First-principles data

Ga7H4K8MnO20 (space group P1, No. 1), (001)-oriented surface, nonmagnetic calculation; r²SCAN (remark: perhaps lowered by a distortion); surface energy 0.10 J/m²
ScF3 (space group P6322); r²SCAN; magnetic moment 0.00 μB per atom
AlCa3Sb4Sc (space group R3c, No. 161), nonmagnetic calculation; r²SCAN; formation energy -0.99 eV per atom
O6OsScTi (space group P321, No. 150); r2SCAN+U; largest atomic moment 1.33 μB; magnetisation 0.00 T; lead of parallel spins over the best other order -29 meV per magnetic atom